Computed values

amorphous In-Ga-Zn oxide (In:Ga:Zn = 1:3:2), O atom (neighbours Ga at 1.84 Å (which has 3 O), Ga at 1.89 Å (4 O), Zn at 2.01 Å (4 O); 1.87 Å from the defect) at an O vacancy holding one H (charge -1; as H on metal; the missing O was bonded to 3 Ga; nearest metals Ga at 1.4 Å, In at 2.1 Å, Zn at 2.4 Å, Ga at 3.3 Å and Ga at 3.4 Å) | LAK ΔSCF on r2SCAN geometries (remark: not checked against measurements; a learned potential made the glass; metals trap two of the electrons, and in HSE06 such forms are almost never as stable as charge +1; without the cell's charged background, about 0.2 eV higher per unit of positive charge) | O 1s binding energy relative to the average for oxygen in the defect-free film -0.53 eV
amorphous indium gallium zinc oxide with an atomic ratio of In:Ga:Zn = 1:4:1, O atom (neighbours Ga at 1.82 Å (which has 4 O), Zn at 1.90 Å (4 O), Ga at 1.92 Å (3 O); 3.29 Å from the defect) at an O vacancy holding one H (charge -1; as H on metal; the missing O was bonded to 1 In and 2 Ga; nearest metals Ga at 1.7 Å, In at 1.8 Å, Ga at 2.3 Å, Ga at 3.2 Å and Ga at 3.3 Å) | r2SCAN ΔSCF (remark: not checked against measurements; a learned potential made the glass; metals trap two of the electrons, and in HSE06 such forms are almost never as stable as charge +1; without the cell's charged background, about 0.2 eV higher per unit of positive charge) | O 1s binding energy relative to the average for oxygen in the defect-free film -0.59 eV
hexagonal La2O3 (P-3m1), vacancy of La next to interstitial H, charge -2, atom: O with 1 H at 0.97 Å and 3 La at 2.52 to 2.55 Å, 1.0 Å from the defect | HSE06 ΔSCF on r2SCAN geometries (remark: such values missed their lab check) | O 1s XPS chemical shift vs. the equivalent site in the defect-free crystal 1.91 eV | O 1s XPS chemical shift vs. the mean of all oxygen sites in the defect-free crystal 2.04 eV
a-HfO2 and a-SiO2 between two TiN(001) electrodes (+1.7 O/nm²), O atom (bonded to 1 Al at 1.86 Å and 2 Hf at 2.07 to 2.09 Å; bonded to the added Al; 1.9 Å into the amorphous HfO2 from the electrode's outer plane) at Al on Ti's site (in the electrode's outer plane against the amorphous HfO2) in a stack | PBEsol ΔSCF on r2SCAN geometries (remark: atoms' shifts narrowly missed their lab check; one small model of the interface) | O 1s binding energy shift with respect to the same atom without the defect 0.25 eV | initial-state O 1s binding energy shift relative to the same atom in the defect-free structure -0.14 eV | final-state (screening) contribution to the O 1s binding energy shift relative to the same atom in the defect-free structure 0.39 eV
amorphous InGaZnO4 (a-InGaZnO4), O atom (of a hydroxyl; neighbours Ga at 2.02 Å (which has 5 O), Ga at 2.08 Å (4 O), Zn at 2.10 Å (5 O); H at 0.971 Å; 0.97 Å from the defect) at an O vacancy holding two H (charge +2; as one H on metal and a hydroxyl; the missing O was bonded to 1 In and 2 Ga; nearest metals Ga at 1.9 Å, Ga at 2.1 Å, In at 2.3 Å, Zn at 2.9 Å and Zn at 3.1 Å) | HSE06 ΔSCF on r2SCAN geometries (remark: a learned potential made the glass; includes a lasting rearrangement of the glass; without the cell's charged background, about 0.2 eV higher per unit of positive charge) | O 1s binding energy relative to the average for oxygen in the defect-free film 1.88 eV
α-cristobalite SiO2(101) with 4.9 single silanols per nm², O atom (in C6H20HfN3O3Sn; bonded to H and Hf; one of 2 alike) of the adsorbed product of the step Hf-O-H* + Sn(NMe2)4 → Hf-O-Sn(NMe2)3* + HNMe2 (earlier: HfCl4 binds at O-H and loses Cl as HCl, then H2O replaces the grafted group's Cl with OH, releasing HCl (three times)), coverage 0.61 per nm² | r2SCAN ΔSCF on r2SCAN+rVV10 geometries (remark: not checked against measurements; the product may have lower forms) | O 1s chemical shift referenced to the oxygen atom bonded to 2 H in the free H2O molecule -2.49 eV | ΔBE_initial(O 1s) vs. O bonded to 2 H in H2O(g) 0.08 eV | screening contribution to the O 1s binding energy shift with respect to O bound to 2 H atoms in gaseous H2O -2.57 eV
amorphous indium gallium zinc oxide with an atomic ratio of In:Ga:Zn = 5:1:6, O atom (neighbours Zn at 1.97 Å (which has 5 O), In at 2.04 Å (6 O), In at 2.15 Å (5 O), Zn at 2.41 Å (5 O)), quenched, defect-free, sample ID 4 | HSE06 ΔSCF on r2SCAN geometries (remark: not checked against measurements; a learned potential made the glass) | O 1s binding energy relative to the average for oxygen in the defect-free film 0.00 eV
amorphous In-Ga oxide (In:Ga = 1:1), random atom, defect-free | HSE06 ΔSCF on r2SCAN geometries (remark: not checked against measurements; a learned potential made the glass) | mean O 1s core-level binding-energy shift over the 3 sites bonded to 3 In (relative to the O mean in the defect-free film) -0.60 eV | O 1s core-level binding energy shift relative to the O average in the defect-free film, averaged over the 5 sites bonded to 3 In and 1 Ga 0.20 eV | O 1s core-level binding energy shift relative to the O average in the defect-free film, averaged over the 8 sites bonded to 1 In and 2 Ga 0.24 eV